Compound, Space group, Case, Functional, Remark, Result
MgZn2-type Ag2K, -, compare: elements, RPBE, -, volume in RPBE 27.21 Å³ per atom; formation energy in RPBE -0.020 eV per atom
W3La2O12, "Pbcn, no. 60", -, r²SCAN, -, net magnetic moment 0.00 μB/atom
(100)-oriented Cu32PbBa15O32 surface, "I-4m2, no. 119", -, r²SCAN, may be polar, surface energy 0.85 J/m2
Mo2MgO7, "P21/c, no. 14", -, HSE, -, calculated least direct gap 5.31 eV; density 3.35 g/cm³; energy above competing phases 8 meV/atom
Al5Ni2Ce, "Immm, no. 71", -, r²SCAN, -, largest atomic moment 0.91 μB; magnetisation 0.00 T; size of the spin polarisation at Fermi level 0.00 %; lead of parallel spins over the best other order -6 meV per magnetic atom
beta-Lu2Si2O7, -, -, "an estimate of Ce³⁺'s light (r2SCAN+U ΔSCF and a learned potential's force constants, scaled to measurement)", -, estimated energy of Ce³⁺'s 5d-4f emission 3.35 eV
LiLaC2N4, "P21/m, no. 11", -, "the study of doping limits (r2SCAN, against HSE06's band edges)", -, n-type doping limit below the conduction-band bottom 0.43 eV; p-type doping limit above the valence-band top 1.92 eV; higher doping limit 1.92 eV
pyrochlore Tc2Nd2O7, -, -, r²SCAN, 4f moments left out, net magnetic moment 0.00 μB/atom
SnGe4O9, "C2, no. 5", -, r2SCAN+rVV10, -, density 5.19 g/cm³; energy above competing phases 98 meV/atom; cohesive energy 4.99 eV/atom
ReP3, "Pnma, no. 62", -, r2SCAN+rVV10, -, net magnetic moment 0.00 μB/atom
monoclinic Mo3Gd2O12, -, "neutral Mo-site vacancy (V_Mo), Mo-rich", r2SCAN+U, -, formation energy 10.31 eV
baddeleyite-type TaON, -, -, "HSE06 with spin-orbit coupling where it matters, over all directions", -, mean electron effective mass 0.96 m_e